Calculated properties

With RPBE ΔSCF on r2SCAN+rVV10 geometries, we obtain for a surface Ru atom (bonded to O and 9 Ru, and to Cl of the adsorbate; 1.1 Å below the adsorbate-free surface's top heavy atom; one of 2 alike) beside reacted MoCl5 (split into Cl4Mo (on Ru) and Cl (on Ru)) on Ru(0001)-(2×2) with 0.25 ML of O in hcp sites (coverage 0.99 per nm²) (remark: its lab check passed, but had no case like this; other products may be lower) a core-level Ru 3d5/2 binding energy (from the Fermi level, calibrated to one measured line) of 280.17 eV and a core-level Ru 3d5/2 binding-energy shift (relative to the substrate's own line) of 0.18 eV.